DFT results

Compound	Space group	Case	Functional	Remark	Result
dried amorphous SiO₂ substrate with exposed, strained silicon sites and 1.4 × 10¹⁴ free OH groups per cm²	-	O atom (in C3H9HfO3; bonded to C and Hf, and to Si of the surface) of reacted Hf(OMe)4 (split into C3H9HfO3 (on O and Si) and CH3O (on Si)), coverage 0.69 per nm²	HSE06 ΔSCF on r2SCAN+rVV10 geometries	not checked against measurements; one small patch, and a learned potential made the glass; the surface is metastable, as it has a lower form; other products may be lower	core-level O 1s binding-energy shift (relative to O bonded to C and Hf in gaseous Hf(OMe)4) 2.24 eV
amorphous InGaZnO_x (In/Ga/Zn molar ratio 2/2/1)	-	O atom (of a hydroxyl; neighbours Ga at 2.06 Å (which has 5 O), Zn at 2.09 Å (5 O), Zn at 2.10 Å (4 O); H at 0.992 Å; 0.99 Å from the defect) at interstitial H (charge -1; as a hydroxyl; nearest metals Zn at 2.5 Å, Ga at 2.5 Å, In at 2.8 Å, Zn at 2.8 Å and In at 3.0 Å)	r2SCAN ΔSCF	a learned potential made the glass; metals trap two of the electrons, and in HSE06 such forms are almost never as stable as charge +1; without the cell's charged background, about 0.2 eV higher per unit of positive charge	core-level O 1s binding-energy shift (relative to its element's mean in the defect-free film) 0.97 eV
low-density a-InGaZnO₄ model with ρ = 5.24 g·cm⁻³	-	O atom (neighbours Zn at 2.04 Å (which has 4 O), Zn at 2.05 Å (4 O), Zn at 2.13 Å (4 O), In at 2.16 Å (5 O); 3.33 Å from the defect) at an O vacancy holding one H (charge +1; as H on metal; the missing O was bonded to 2 Ga and 1 Zn; nearest metals Ga at 1.9 Å, Zn at 2.7 Å, Ga at 3.1 Å, Zn at 3.2 Å and Ga at 3.3 Å)	LAK ΔSCF on r2SCAN geometries	not checked against measurements; a learned potential made the glass; without the cell's charged background, about 0.2 eV higher per unit of positive charge	core-level O 1s binding-energy shift (relative to its element's mean in the defect-free film) 0.32 eV
amorphous gallium zinc oxide with an atomic Ga:Zn ratio of 1:1	-	O atom (of a hydroxyl; neighbours Ga at 1.90 Å (which has 3 O), Zn at 1.96 Å (4 O); H at 1.008 Å; 1.01 Å from the defect) at interstitial H (charge -1; as a hydroxyl; nearest metals Ga at 2.2 Å, Ga at 2.4 Å, Zn at 2.4 Å, Zn at 2.6 Å and Zn at 2.7 Å)	LAK ΔSCF on r2SCAN geometries	a learned potential made the glass; metals trap two of the electrons, and in HSE06 such forms are almost never as stable as charge +1; includes a lasting rearrangement of the glass; without the cell's charged background, about 0.2 eV higher per unit of positive charge	core-level O 1s binding-energy shift (relative to its element's mean in the defect-free film) 0.48 eV
SiO₂/Si(001) (model 2)	-	O atom (bonded to 2 Si at 1.59 Å with an angle of 163°; 3.6 Å from the defect's centre; 3.9 Å into the amorphous SiO2 from the interface) at an O vacancy (charge 0; 2.5 Å into the amorphous SiO2 from the interface) in a stack	r2SCAN ΔSCF on HSE06 geometries	atoms' shifts narrowly missed their lab check; one small model of the interface	core-level O 1s binding-energy shift (relative to the same atom without the defect) -0.10 eV
monoclinic ZrO₂	-	vacancy-fluorine pair (V(O)–F(O)), charge +1, on the O site with 4 Zr at 2.15 to 2.27 Å and the O site with 3 Zr at 2.05 to 2.16 Å, atom: O with 4 Zr at 2.13 to 2.33 Å, 2.6 Å from the defect	PBEsol ΔSCF on r2SCAN geometries	such values missed their lab check	core-level O 1s binding-energy shift (relative to the same site in the perfect crystal) 0.38 eV; core-level O 1s binding-energy shift (relative to the mean over O's sites in the perfect crystal) 0.60 eV
baddeleyite-type HfO₂	-	tellurium at the oxygen position (Te(O)), charge 0, on the O site with 3 Hf at 2.04 to 2.14 Å, atom: O with 3 Hf at 2.03 to 2.38 Å, 2.8 Å from the defect	HSE06 ΔSCF on r2SCAN geometries	such values missed their lab check	core-level O 1s binding-energy shift (relative to the same site in the perfect crystal) -0.58 eV; core-level O 1s binding-energy shift (relative to the mean over O's sites in the perfect crystal) -0.84 eV
amorphous InGaZnO_x (In/Ga/Zn molar ratio 3/2/1)	-	O atom (neighbours Ga at 1.83 Å (which has 4 O), In at 2.18 Å (5 O), In at 2.21 Å (5 O); 2.43 Å from the defect) at interstitial H (charge -1; as H on metal; nearest metals Ga at 1.6 Å, In at 2.5 Å, In at 2.7 Å, Ga at 3.2 Å and Ga at 3.3 Å)	r2SCAN ΔSCF	not checked against measurements; a learned potential made the glass; usually not the lowest form at this charge; includes a lasting rearrangement of the glass; without the cell's charged background, about 0.2 eV higher per unit of positive charge	core-level O 1s binding-energy shift (relative to its element's mean in the defect-free film) 0.01 eV
amorphous InGaZnO_x (In/Ga/Zn molar ratio 1/1/4)	-	O atom (neighbours Ga at 1.92 Å (which has 4 O), Zn at 1.94 Å (4 O), Zn at 1.99 Å (4 O), Zn at 2.06 Å (4 O); 2.96 Å from the defect) at interstitial H (charge -1; as H on metal; nearest metals Zn at 1.7 Å, In at 2.0 Å, Zn at 2.4 Å, Zn at 3.1 Å and Ga at 3.3 Å)	LAK ΔSCF on r2SCAN geometries	not checked against measurements; a learned potential made the glass; usually not the lowest form at this charge; without the cell's charged background, about 0.2 eV higher per unit of positive charge	core-level O 1s binding-energy shift (relative to its element's mean in the defect-free film) 0.33 eV
amorphous indium zinc oxide with an atomic In:Zn ratio of 1:1	-	O atom (neighbours Zn at 1.95 Å (which has 3 O), In at 2.06 Å (4 O), In at 2.12 Å (5 O); 2.58 Å from the defect) at interstitial H (charge -1; as H on metal; nearest metals Zn at 1.6 Å, In at 2.1 Å, In at 2.3 Å, Zn at 2.6 Å and Zn at 3.1 Å)	HSE06 ΔSCF on r2SCAN geometries	not checked against measurements; a learned potential made the glass; usually not the lowest form at this charge; includes a lasting rearrangement of the glass; without the cell's charged background, about 0.2 eV higher per unit of positive charge	core-level O 1s binding-energy shift (relative to its element's mean in the defect-free film) -0.35 eV
OH-terminated amorphous Al₂O₃ (7.2 OH nm⁻²)	-	O atom (bonded to C, and to Al of the surface) of intact adsorbed EtCOOH, coverage 0.90 per nm²	r2SCAN ΔSCF on r2SCAN+rVV10 geometries	not checked against measurements; one small patch, and a learned potential made the glass; the surface is metastable, as it has a lower form	core-level O 1s binding-energy shift (relative to O bonded to C in gaseous EtCOOH) 0.07 eV; initial-state part of the O 1s shift (relative to O bonded to C in gaseous EtCOOH) 1.12 eV; final-state (screening) part of the O 1s shift (relative to O bonded to C in gaseous EtCOOH) -1.05 eV
amorphous-phase Ga₂O₃	-	O atom (neighbours Ga at 1.85 Å (which has 4 O), Ga at 1.86 Å (4 O), Ga at 1.88 Å (4 O)), defect-free, quenched sample 2	LAK ΔSCF on r2SCAN geometries	not checked against measurements; a learned potential made the glass	core-level O 1s binding-energy shift (relative to its element's mean in the defect-free film) 0.38 eV
orthorhombic-phase Hf₀.₅Zr₀.₅O₂ with TiN(111) top and bottom electrodes and 5.6 O atoms added per nm²	-	O atom (bonded to 2 Ti at 2.02 to 2.19 Å and 2 Zr at 2.14 to 2.23 Å; 1.6 Å into the orthorhombic Hf0.5Zr0.5O2 from the electrode's outer plane that the polarization points away from) in a stack	r2SCAN ΔSCF	atoms' shifts narrowly missed their lab check; one small model of the interface; the oxide has a head-to-head domain wall; the shift's zero is unsure by a few tenths of an eV	core-level O 1s binding-energy shift (relative to the mean line 3 to 5.5 Å from the metal in the orthorhombic Hf0.5Zr0.5O2) -1.15 eV
Mo(110), with half a layer of O in threefold hollows (2×1)	-	O atom (in C8H10O2Ru; bonded to C, and to 2 Mo of the surface) of reacted tricarbonyl(2,3-dimethylbutadiene)ruthenium (split into C8H10O2Ru (on Mo and O) and CO (on Mo)), coverage 0.89 per nm²	PBEsol ΔSCF on r2SCAN+rVV10 geometries	not checked against measurements; other products may be lower	core-level O 1s binding-energy shift (relative to O bonded to C in gaseous Ru(dmbd)(CO)3, after adding the adsorbate-free surface's work function) -2.21 eV
amorphous InGaZnO_x (In/Ga/Zn molar ratio 1/1/2)	-	O atom (neighbours Ga at 1.86 Å (which has 4 O), Zn at 2.06 Å (4 O), In at 2.12 Å (6 O), In at 2.23 Å (6 O)), defect-free, quenched sample 5	LAK ΔSCF on r2SCAN geometries	not checked against measurements; a learned potential made the glass	core-level O 1s binding-energy shift (relative to its element's mean in the defect-free film) 0.45 eV
amorphous-Al₂O₃/β-Ga₂O₃(-201) stack	-	O atom (bonded to 3 Al at 1.76 to 1.93 Å; 5.0 Å into the amorphous Al2O3 from the interface) in a stack	HSE06 ΔSCF	atoms' shifts narrowly missed their lab check; one small model of the interface; the glass has partly ordered; includes this model's interface dipole	core-level O 1s binding-energy shift (relative to the mean line inside the β-Ga2O3) 0.08 eV
clean (100)-oriented MgO surface	-	O atom (bonded to O and 2 Mg of the surface) of adsorbed atomic O, coverage 0.71 per nm²	HSE06 ΔSCF on r2SCAN+rVV10 geometries	not checked against measurements; less sure, as electrons probably drifted into a level that the hole pulls down	core-level O 1s binding-energy shift (relative to O bonded to 2 H in gaseous H2O) -4.20 eV
amorphous-phase In₂O₃	-	O atom (of a hydroxyl; neighbours In at 2.24 Å (which has 6 O), In at 2.27 Å (6 O); H at 0.985 Å; 0.99 Å from the defect) at interstitial H (charge -1; as a hydroxyl; nearest metals In at 2.6 Å, In at 2.7 Å, In at 3.0 Å, In at 3.1 Å and In at 3.2 Å)	r2SCAN ΔSCF	a learned potential made the glass; it may ionize in a larger cell; metals trap two of the electrons, and in HSE06 such forms are almost never as stable as charge +1; includes a lasting rearrangement of the glass; without the cell's charged background, about 0.2 eV higher per unit of positive charge	core-level O 1s binding-energy shift (relative to its element's mean in the defect-free film) 1.33 eV
amorphous-SiO₂/β-Ga₂O₃(-201) stack	-	O atom (bonded to 2 Si at 1.60 to 1.61 Å with an angle of 139°; 5.6 Å into the amorphous SiO2 from the interface) in a stack	PBEsol ΔSCF on HSE06 geometries	atoms' shifts narrowly missed their lab check; one small model of the interface; includes this model's interface dipole	core-level O 1s binding-energy shift (relative to the mean line inside the β-Ga2O3) 1.39 eV; initial-state part of the O 1s shift (relative to the mean line inside the β-Ga2O3) -0.19 eV; final-state (screening) part of the O 1s shift (relative to the mean line inside the β-Ga2O3) 1.58 eV
2H-MoS₂	P6₃/mmc, No. 194	oxygen-chlorine pair (O(S)–Cl(S)), 2H polytype, at the measured lattice, charge +1, atom: O with 3 Mo at 2.05 Å, part of the defect	PBEsol ΔSCF on r2SCAN geometries	such values missed their lab check	core-level O 1s binding-energy shift (relative to O on S's site at charge 0) 0.56 eV
amorphous InGaZnO_x (In/Ga/Zn molar ratio 5/1/6)	-	O atom (neighbours Ga at 1.91 Å (which has 3 O), Zn at 1.96 Å (4 O), Zn at 2.02 Å (4 O), Zn at 2.05 Å (4 O); 2.48 Å from the defect) at an O vacancy (charge 0; the missing O was bonded to 1 In, 1 Ga and 2 Zn; nearest metals Ga at 1.5 Å, In at 2.0 Å, Zn at 2.1 Å, Zn at 2.8 Å and Zn at 2.9 Å)	LAK ΔSCF on r2SCAN geometries	not checked against measurements; a learned potential made the glass	core-level O 1s binding-energy shift (relative to its element's mean in the defect-free film) 0.46 eV
bare RuAl(110)	-	O atom (in CO; bonded to C) of reacted Mo(CO)6 (split into C5MoO5 (on Al and Ru) and CO (on Al and Ru)), coverage 1.00 per nm²	RPBE ΔSCF on r2SCAN+rVV10 geometries	not checked against measurements; other products may be lower	core-level O 1s binding-energy shift (relative to O bonded to C in gaseous hexacarbonylmolybdenum, after adding the adsorbate-free surface's work function) -4.24 eV
clean Ru(0001)	-	O atom (bonded to C) of intact adsorbed CO, coverage 0.99 per nm²	RPBE ΔSCF on r2SCAN+rVV10 geometries	not checked against measurements	core-level O 1s binding-energy shift (relative to O bonded to C in gaseous CO, after adding the adsorbate-free surface's work function) -5.99 eV
amorphous HfO2 between TiN(001) electrodes with 5.2 more O per nm²	-	O atom (bonded to 3 Hf at 2.03 to 2.23 Å; 2.6 Å from the defect's centre; 4.5 Å into the amorphous HfO2 from the electrode's outer plane) at an O vacancy (4.2 Å into the amorphous HfO2 from the electrode's outer plane) in a stack	PBEsol ΔSCF on r2SCAN geometries	atoms' shifts narrowly missed their lab check; one small model of the interface; the stack has a lower, rebuilt form; includes a wider rearrangement of the stack; atoms move off their sites; the defect has rebonded away from its first site; the shift's zero is unsure by a few tenths of an eV	core-level O 1s binding-energy shift (relative to the mean line 3 to 5.5 Å from the metal in the amorphous HfO2 without the defect) 0.42 eV; initial-state part of the O 1s shift (relative to the mean line 3 to 5.5 Å from the metal in the amorphous HfO2 without the defect) 0.54 eV; final-state (screening) part of the O 1s shift (relative to the mean line 3 to 5.5 Å from the metal in the amorphous HfO2 without the defect) -0.12 eV
amorphous In-Ga oxide (In:Ga = 1:1)	-	O atom (neighbours Ga at 2.01 Å (which has 5 O), In at 2.19 Å (5 O), In at 2.21 Å (6 O), Ga at 2.31 Å (4 O); 2.3 Å from the defect) at an O vacancy holding one H (charge +1; as H on metal; the missing O was bonded to 3 In and 1 Ga; nearest metals Ga at 1.8 Å, In at 2.3 Å, In at 2.4 Å, Ga at 3.2 Å and In at 3.3 Å)	LAK ΔSCF on r2SCAN geometries	not checked against measurements; a learned potential made the glass; without the cell's charged background, about 0.2 eV higher per unit of positive charge	core-level O 1s binding-energy shift (relative to its element's mean in the defect-free film) -0.11 eV
clean Co(0001)	-	O atom (bonded to H and C, and to Co of the surface) of intact adsorbed EtOH, coverage 1.19 per nm²	r2SCAN ΔSCF on r2SCAN+rVV10 geometries	not checked against measurements	core-level O 1s binding-energy shift (relative to O bonded to H and C in gaseous EtOH, after adding the adsorbate-free surface's work function) -0.68 eV; initial-state part of the O 1s shift (relative to O bonded to H and C in gaseous EtOH, after adding the adsorbate-free surface's work function) 2.38 eV; final-state (screening) part of the O 1s shift (relative to O bonded to H and C in gaseous EtOH, after adding the adsorbate-free surface's work function) -3.06 eV
GaN/SiO₂ heterostructure formed on the polar surfaces of GaN	-	O atom (bonded to 2 Si at 1.61 to 1.63 Å with an angle of 143°; 4.8 Å from the defect's centre; 3.2 Å into the amorphous SiO2 from the interface at the Ga face (0001) of GaN) at an O vacancy (charge 0; 1.2 Å into the amorphous SiO2 from the interface at the Ga face (0001) of GaN) in a stack	HSE06 ΔSCF	atoms' shifts narrowly missed their lab check; one small model of the interface	core-level O 1s binding-energy shift (relative to the same atom without the defect) 0.04 eV
clean C54-TiSi₂(001)	-	O atom (bonded to H and C, and to Ti of the surface) of intact adsorbed EtCOOH, coverage 0.64 per nm²	PBEsol ΔSCF on r2SCAN+rVV10 geometries	not checked against measurements; the thin slab distorts; the surface is metastable, as it has a lower form; a bond of the surface opens	core-level O 1s binding-energy shift (relative to O bonded to H and C in gaseous EtCOOH, after adding the adsorbate-free surface's work function) -2.32 eV
amorphous Al₂O₃ sandwiched between Mo(110) electrodes with 6.2 additional O atoms/nm²	-	O atom (bonded to 3 Al at 1.76 to 2.03 Å; 2.7 Å from the defect's centre; 5.3 Å into the amorphous Al2O3 from the electrode's outer plane) at interstitial O (3.5 Å into the amorphous Al2O3 from the electrode's outer plane) in a stack	PBEsol ΔSCF on r2SCAN geometries	atoms' shifts narrowly missed their lab check; one small model of the interface; the stack has a lower, rebuilt form; includes a wider rearrangement of the stack	core-level O 1s binding-energy shift (relative to the same atom without the defect) -0.61 eV; initial-state part of the O 1s shift (relative to the same atom without the defect) -0.56 eV; final-state (screening) part of the O 1s shift (relative to the same atom without the defect) -0.05 eV
m-HfO₂(001) on a-SiO₂	-	O atom (bonded to 2 Si at 1.63 to 1.64 Å with an angle of 142°; 5.1 Å into the amorphous SiO2 from the interface) in a stack	PBEsol ΔSCF on HSE06 geometries	atoms' shifts narrowly missed their lab check; one small model of the interface; includes this model's interface dipole	core-level O 1s binding-energy shift (relative to the mean line inside the monoclinic HfO2) 1.98 eV; initial-state part of the O 1s shift (relative to the mean line inside the monoclinic HfO2) 0.35 eV; final-state (screening) part of the O 1s shift (relative to the mean line inside the monoclinic HfO2) 1.63 eV
bare anatase-phase TiO₂ (101) substrate	-	O atom (in MoO2; bonded to Mo) of the adsorbed product of the step MoO2Cl* → MoO2* + Cl* (earlier: MoO2Cl2 dissociates at its bond to Cl), coverage 0.86 per nm²	r2SCAN ΔSCF on r2SCAN+rVV10 geometries	not checked against measurements; the product may have lower forms	core-level O 1s binding-energy shift (relative to O bonded to Mo in gaseous MoO2Cl2) -2.35 eV; initial-state part of the O 1s shift (relative to O bonded to Mo in gaseous MoO2Cl2) -0.78 eV; final-state (screening) part of the O 1s shift (relative to O bonded to Mo in gaseous MoO2Cl2) -1.57 eV
α-SnO	-	indium at the tin position (In(Sn)), charge -1, atom: O with 3 Sn at 2.17 to 2.19 Å and 1 In at 2.39 Å, 2.4 Å from the defect	r2SCAN ΔSCF	such values missed their lab check	core-level O 1s binding-energy shift (relative to the perfect crystal) -0.38 eV; initial-state part of the O 1s shift (relative to the perfect crystal) -0.40 eV; final-state (screening) part of the O 1s shift (relative to the perfect crystal) 0.02 eV